Calculations on Ti(SO4)(OH)2 in P21/c with HSE06 yield a computed energy gap of 5.2 eV. With r²SCAN, we obtain for Ba₃YPd₄ in No. 11 a modulus of elasticity in shear of 16 GPa and a modulus of elasticity of 41 GPa. Calculations on LiIr₃O₆ in No. 58 with r²SCAN yield a bulk modulus B_0 of 253 GPa. Calculations on Sc2Zr3MoN6 in Cmmm with PBEsol yield a formation enthalpy of -1.7 eV/atom. With r²SCAN, we obtain for Ti₂V₂O₉ in No. 12 a net magnetization of 0.0 μ_B/atom. Calculations on Hf₁₂N₁₃ in No. 87 with r²SCAN yield a net magnetization of 0.0 μ_B/atom. Calculations on CuIn₈Al₇O₂₄ in No. 187 with r²SCANh yield a net magnetization of 0.0 μ_B/atom. With r²SCAN, we obtain for Sm3Fe4Ge13 in P42/mmc (remark: 4f moments left out) a largest atom-resolved magnetic moment of 1.34 μ_B, a spontaneous magnetization of 0.00 T, an absolute spin polarisation at the Fermi level of 0.00 % and an energy of the lowest non-ferromagnetic order relative to the ferromagnetic state of -25 meV per magnetic atom. With derived from HSE06, and from the study of a defect (r²SCAN, against HSE06's band edges, with one trapped carrier's self-interaction removed), we obtain for substitutional Li on the Be site in Be₂GaPN₄ in No. 82 an energy separation between the dopant's acceptor level and the closer band edge of 0.95 eV. With r²SCAN, we obtain for CsNb4O10 in C2/m (remark: the magnetic order is undecided) a largest atom-resolved magnetic moment of 0.11 μ_B, a spontaneous magnetization of 0.04 T, an absolute spin polarisation at the Fermi level of 49 % and an energy of the lowest non-ferromagnetic order relative to the ferromagnetic state of 4 meV per magnetic atom. With r²SCAN, we obtain for Ni₇ZnP₂ in No. 139 a crystallographic density D_x of 7.85 g/cc, a formation energy ΔE_cp relative to the most competing phases of 21 meV/atom, a cohesive energy of the solid of 4.47 eV/atom and a D(E_F) of 0.50 per eV per atom. Calculations on Ra₂CePtO₆ in No. 225 with r²SCAN+U yield a mean atomic volume of 15 Å^3/atom.